Calculated properties

Task: estimate the r2SCAN+rVV10 result for SnCdTl$_2$Te$_4$ (space group I$\bar{4}$2m, no. 121).
Answer: magnetic moment 0.00 μB per atom

Q: What does r2SCAN+rVV10 give for cubic perovskite rubidium triiodoplumbate?
A: The magnetic moment is 0.00 μB per atom.

Q: What does r2SCAN meta-GGA give for CaCeHg2 (space group Fm-3m)?
A: The magnetic moment is 0.00 μB per atom.

Q: What does r2SCAN meta-GGA give for BeZrSi (space group P6$_3$/mmc, no. 194)?
A: The magnetic moment is 0.00 μB per atom.